First-principles data

## cubic Mg6 S8 Zr1 in No. 225
PET-OMAD-S+D3(BJ) (machine-learned potential) results
shear modulus (VRH average): 52.87 GPa
VRH Young's modulus: 129.3 GPa
elastic modulus C11: 152.4 GPa
elastic modulus C12: 40.40 GPa
elastic modulus C44: 50.87 GPa
Voigt-Reuss-Hill Poisson ratio ν_VRH: 0.223

## monoclinic Br2 S2 Ti1 in No. 12
r²SCAN+D3(BJ)-ATM results
orientationally averaged effective hole mass (harmonic average): 2.829 m0
highest Γ-point phonon frequency of the simulation cell: 592.3 cm-1

## spinel ZnGa2O4 in No. 227, +3% uniaxial strain along [110], other dimensions held
r²SCAN results
E_strain: 9.245 meV atom⁻¹
axial stress under uniaxial loading (tensile positive): 9.335 GPa

## hexagonal Ag1 Sc1 Si1 in No. 187
optB88-vdW results
electronic DOS in a window of about ±0.2 eV centered on the Fermi energy: 0.513 states/eV per atom
average v_F: 4.639 10⁵ m/s

## K2HgSe2 in I4/mmm
SOGGA11 results
electron effective mass: 0.58 m0

## tetragonal Au2 Cu1 in No. 129
HSE results
enthalpy of formation: -0.02 eV per atom

## antiperovskite Gd3AlC, -2.4% biaxial strain in the (001) plane
HSE results
electronic DOS in a window of about ±0.2 eV centered on the Fermi energy: 0.291 states/eV per atom
near-E_F spin polarization: -14.95 %
highest spin moment of any atom: 7.037 μB
E_strain: 17.23 meV atom⁻¹
average in-plane normal stress (+ tensile, − compressive): -4.909 GPa

## monoclinic Al3 Ga3 In1 P4 Sb3 in No. 8, +3% biaxial strain in the (001) plane
r²SCAN+SOC results
calculated band gap E_g: 0.49 eV